- Ba2SrTi3O9 [P-3m1], -2% axial strain in the [11-20] direction: vdW-DF2 hole mass (harmonic mean over directions) 1.226 m_e
- Sr2MgGe2O7 [P-421m], -0.5% uniaxial strain along [001]: PBE (remark: doubtful) hole mass (harmonic mean over directions) 5.550 m_e
- GaAlSb2 [Cm]: PBE hole mass (harmonic mean over directions) 0.098 m_e
- Al3InN4 [Cm]: mBJ (remark: doubtful) hole mass (harmonic mean over directions) 1.127 m_e
- β-quartz SiO2, ε_biax = +1% in the (11-20) plane: LDA (remark: doubtful) hole mass (harmonic mean over directions) 3.014 m_e
- Cd5SSe4 [R3m]: LDA hole mass (harmonic mean over directions) 0.122 m_e
- vacancy-ordered double perovskite Cs2PtCl6 [Fm-3m], -1.5% biaxial strain in the (001) plane: GLLB-SC hole mass (harmonic mean over directions) 4.039 m_e
- MgSnO2 [P4/nmm]: rev-vdW-DF2 hole mass (harmonic mean over directions) 1.102 m_e